| compound | space group | case | functional | remark | result |
|---|---|---|---|---|---|
| the aqueous oxidation of the Si-Si bond of SiH2(SiH3)-SiH3 (a cluster model of silicon) by ClO⁻ | - | 3 further explicit waters, etchant at 1 mol/L, multistep oxidation | ωB97M-V/SMD//B3LYP-D4 | this method missed its lab check | Gibbs energy barrier at 25 °C (largest rise from the reactants or any minimum reached first) 60.1 kJ/mol; log10 of the Eyring rate per bond in s⁻¹ (25 °C, 1 mol/L of etchant) 2.3; log10 of the second-order Eyring rate constant per bond in L mol⁻¹ s⁻¹ (25 °C, dilute limit) 2.3 |
| clean Mo(110) | - | reaction Ru(tmm)(CO)3 → C7H5O3Ru* + H* (by C-H scission; Ru(tmm)(CO)3 = tricarbonyl(trimethylenemethane)ruthenium) at a full inhibitor layer of butanethiol (bound by BuSH → C4H9S* + ½ H2; 5.9 per nm²), simulation cell cross-section 1.54 nm² | r2SCAN+rVV10 | not checked against measurements; from a constrained structure, not a true saddle; the inhibitors move aside, over an unknown barrier | transition-state energy (relative to the separated reactants) 3.45 eV; activation barrier (from the adsorbed state) 3.83 eV; shift of the transition-state energy by the inhibitor (inhibited less uninhibited surface, each at its best site) 8.64 eV |
| GaAs | F4̄3m | under uniaxial strain perpendicular to (110), in-plane lattice parameters fixed | PBEsol | - | true tensile stress (at 1.2% tensile strain) 1.56 GPa; true tensile stress (at 3% tensile strain) 3.67 GPa; true tensile stress (at 6% tensile strain) 6.71 GPa; true tensile stress (at 9% tensile strain) 9.15 GPa; true tensile stress (at 12% tensile strain) 11.0 GPa; true tensile stress (at 15% tensile strain) 12.4 GPa |
| methylated amorphous SiO₂ as a model for SiOCH, with 2.8 Si–CH₃ nm⁻² and 1.4 OH nm⁻² | - | reaction [C4H9O3P]H* + Hf(NMe2)4 → [C4H9O3P]Hf(NMe2)3* + HNMe2 (Hf(NMe2)4 = tetrakis(dimethylamido)hafnium) at a full inhibitor layer of butylphosphonic acid (bound by BuPO3H2 + OH* → PC4H10O3* + H2O; 0.7 per nm²), lateral cell area 1.45 nm², under 10 Pa of gas | transition-state theory on rev-vdW-DF2//r2SCAN+rVV10 | not checked against measurements; from a constrained structure, not a true saddle; one patch of a glass that a learned potential made; the slab may have a lower form; with estimated vibrations | log10 of the rate constant of the reaction from the adsorbed state in s⁻¹ (250 °C) 12.1; log10 of the reverse rate constant in s⁻¹ (250 °C) -2.2; log10 of the reaction probability per collision (250 °C) -1.5 |
| germanium (space group Fd-3m) substitutionally doped with carbon to 2.0×10²⁰ atoms/cm³ (0.463 atomic percent) | - | periodic dopants in the neutral charge state, undoped r2SCAN lattice vectors, spin-orbit effects omitted, bottom of the conduction band taken at L | LAK on r2SCAN geometries | not checked against measurements | shift on doping of the lowest level into which the conduction band edge splits -0.131 eV; spectral weight of the lowest level into which the conduction band edge splits 22 %; shift on doping of the second-lowest level into which the conduction band edge splits -0.008 eV; spectral weight of the second-lowest level into which the conduction band edge splits 74 % |
| Ta_4 on clean MgO(100) | - | most favorable lying-down configuration | r2SCAN+rVV10 | - | shortest Ta-Ta distance within the cluster 2.44 Å; shortest distance to a surface O atom 2.11 Å; net Bader charge on the cluster -0.18 e; net Hirshfeld spin moment on the cluster 1.8 μB; adhesion energy against the free cluster frozen in this shape (positive if bound) 5.52 eV |
| AlN(0001) slab with a mixed top termination of 75% Al–OH and 25% Al–H₂O | - | - | HSE06 ΔSCF on r2SCAN+rVV10 geometries | its lab check passed, but had no case like this; the slab has an unscreened polarization field; the surface is metastable, as it has a lower form; its calibration, in a metal, may not carry over | core-level Al 2p3/2 binding energy (interior line, about 5 Å deep, from the vacuum level, calibrated to one measured line) 78.49 eV |
| amorphous In-Ga mixed oxide with a molar In-to-Ga ratio of 1:2 | - | Ga atom (neighbours O at 1.80, 1.84, 1.99 and 2.05 Å; H at 1.68 Å; nearest metal Ga at 2.79 Å; 1.68 Å from the defect) at an O vacancy holding one H (charge -1; as H on metal; the missing O was bonded to 4 Ga; nearest metals Ga at 1.7 Å, Ga at 2.0 Å, Ga at 2.2 Å, Ga at 2.2 Å and Ga at 3.3 Å) | HSE06 on r2SCAN geometries | such values missed their lab check; a learned potential made the glass; it may ionize in a larger cell; metals trap two of the electrons, and in HSE06 such forms are almost never as stable as charge +1 | quadrupole coupling C_Q of ⁷¹Ga -24.5 MHz; field-gradient asymmetry η 0.33 |
| clean W(110) | - | C atom (bonded to 3 H and C) of intact adsorbed acetic acid, surface coverage 0.88 nm⁻² | RPBE ΔSCF on r2SCAN+rVV10 geometries | not checked against measurements; at best metastable, as a reacted form is lower | core-level C 1s binding-energy shift (relative to C bonded to 3 H and C in gaseous AcOH, after adding the adsorbate-free surface's work function) -1.93 eV |
| a-In–Ga–Zn–O with cation ratio In:Ga:Zn = 1:1:2 | - | O atom (bonded to 1 In and 3 Zn; 3.50 Å from the defect) at interstitial H (charge -1; as a hydroxyl; nearest metals Ga at 2.4 Å, In at 2.7 Å, In at 2.8 Å, Zn at 3.0 Å and In at 3.0 Å) | r2SCAN | such values missed their lab check; a learned potential made the glass; it may ionize in a larger cell; metals trap two of the electrons, and in HSE06 such forms are almost never as stable as charge +1; includes a lasting rearrangement of the glass | quadrupole coupling C_Q of ¹⁷O 1.53 MHz; field-gradient asymmetry η 0.72 |
| H_i point defect near the interface of a-Al₂O₃ on a-InGa₃Zn₂O₈ | - | site in a-Al₂O₃ at 4.1 Å from interface no. 2, bound to 1 O in the +1 state and to 2 Al in the -1 state, Fermi energy at the a-InGa₃Zn₂O₈ valence band edge, vs. H₂ molecules | HSE06 | one site in one model; not checked against measurements | formation energy (charge +1) -2.92 eV |
| 5-layer stack of BN in Ab Ca Bc Ca Ab stacking | - | bottom-up stacking notation, uppercase anions | LDA | not checked against measurements | mean electrostatic potential at layer 2's atoms minus layer 1's (from the bottom) -131.4 mV; mean electrostatic potential at layer 3's atoms minus layer 2's (from the bottom) -142.9 mV; mean electrostatic potential at layer 4's atoms minus layer 3's (from the bottom) 142.9 mV; mean electrostatic potential at layer 5's atoms minus layer 4's (from the bottom) 131.4 mV |